Computed values

Task: estimate the r2SCAN+rVV10 result for a tetragonal P4mm PbZr0.5Ti0.5O3(001) ferroelectric capacitor with Au(001) electrodes under short-circuit boundary conditions (17 cation planes thick, ending in PbO, ordered alloy, fcc Au strained to fit the film, abrupt single-domain model, planes counted from the interface that the polarization points away from) (remark: not checked against measurements).
Answer: local cation–anion polar displacement normal to the interface at cation plane 1 0.45 Å, local cation–anion polar displacement normal to the interface at cation plane 2 0.27 Å, local cation–anion polar displacement normal to the interface at cation plane 3 0.42 Å, local cation–anion polar displacement normal to the interface at cation plane 4 0.31 Å, local cation–anion polar displacement normal to the interface at cation plane 5 0.42 Å and local cation–anion polar displacement normal to the interface at cation plane 6 0.31 Å

Q: What does r2SCAN+rVV10 give for a shorted capacitor of wurtzite AlN (0001) between Ti-ended TiN(111) electrodes (8 cation planes thick, rock-salt TiN strained to fit the film, abrupt single-domain model, with 1/3 N added for each outermost cation at its top interface, polarized toward the top interface, planes counted from the interface that the polarization points away from) (remark: not checked against measurements)?
A: The local cation–anion polar displacement normal to the interface at cation plane 1 is 0.59 Å, the local cation–anion polar displacement normal to the interface at cation plane 2 is 0.60 Å, the local cation–anion polar displacement normal to the interface at cation plane 3 is 0.60 Å, the local cation–anion polar displacement normal to the interface at cation plane 4 is 0.60 Å, the local cation–anion polar displacement normal to the interface at cation plane 5 is 0.60 Å and the local cation–anion polar displacement normal to the interface at cation plane 6 is 0.60 Å.

Q: What does r2SCAN+rVV10 give for a tetragonal P4mm PbTiO3(001) ferroelectric capacitor with Ir(001) electrodes under short-circuit boundary conditions (16 cation planes thick, ending in TiO2 below and PbO above, fcc Ir strained to fit the film, abrupt single-domain model, polarized away from the top interface, planes counted from the interface that the polarization points away from) (remark: not checked against measurements)?
A: The local cation–anion polar displacement normal to the interface at cation plane 1 is 0.45 Å, the local cation–anion polar displacement normal to the interface at cation plane 2 is 0.23 Å, the local cation–anion polar displacement normal to the interface at cation plane 3 is 0.33 Å, the local cation–anion polar displacement normal to the interface at cation plane 4 is 0.26 Å, the local cation–anion polar displacement normal to the interface at cation plane 5 is 0.33 Å and the local cation–anion polar displacement normal to the interface at cation plane 6 is 0.26 Å.

Task: estimate the r2SCAN+rVV10 result for a wurtzite-type Zn0.67Mg0.33O(0001) capacitor with N-terminated VN(111) electrodes at zero bias (monodomain layer 8 cation planes thick, lower-fraction cation ordered into zigzag chains, abrupt junctions, B1-phase VN strained to be commensurate with the layer, plane index rising toward the interface P points to) (remark: not checked against measurements; an electrode reconstructed).
Answer: local cation–anion polar displacement normal to the interface at cation plane 1 0.57 Å, local cation–anion polar displacement normal to the interface at cation plane 2 0.61 Å, local cation–anion polar displacement normal to the interface at cation plane 3 0.62 Å, local cation–anion polar displacement normal to the interface at cation plane 4 0.62 Å, local cation–anion polar displacement normal to the interface at cation plane 5 0.62 Å and local cation–anion polar displacement normal to the interface at cation plane 6 0.62 Å